Formula	Case	Theory	Remark	Segregation energy from the ninth atomic layer to the top atomic layer, with that site's H gone to the gas as ½ H2 (negative if favourable) [eV]
H-terminated Si(001)-(2×1) under −3.0% biaxial strain	neutral Bi atom on Si's site, 2.22 nm² supercell	rev-vdW-DF2//r2SCAN+rVV10	r2SCAN+rVV10 missed its lab check; a state is metallic, and so sensitive to the k-mesh	-1.84